DFT results

Compound & System & Method & Remark & Result \\
\hline
α-cristobalite SiO$_{2}$(101) slab with single (Q3) silanols at a coverage of 4.9 nm⁻² & C atom (in C7H11HfO2; bonded to 3 H and O) of the adsorbed product of the step O-Hf(MeCp)2(OMe)* + H2O → O-Hf(MeCp)(OH)(OMe)* + MeCpH (earlier: Hf(MeCp)2Me(OMe) binds at O-H and loses Me as CH4), areal coverage of 0.61 per square nanometer & r2SCAN on r2SCAN+rVV10 geometries & the product may have lower forms & ground-state Bader charge of C 0.46 e; final-state Bader charge of C, including the core-hole charge -0.55 e; change in adsorbate Bader electron population from the ground state to the core-hole state (overestimates electron transfer) 0.08 \\
bare Ru(0001) & C atom (in C6H18HfN3; bonded to 3 H and N; C-N 1.45 Å; one of 5 alike) of the adsorbed product of the step Hf(NMe2)4 → Hf(NMe2)3* + NMe2*, coverage 0.99 per nm² & r2SCAN on r2SCAN+rVV10 geometries & the product may have lower forms; the hole is probably overscreened in this small cell; a charge-transfer final state, so the main line may lie higher & final-state Bader charge of C, including the core-hole charge -0.77 e; change in adsorbate Bader electron population from the ground state to the core-hole state (overestimates electron transfer) 0.79 \\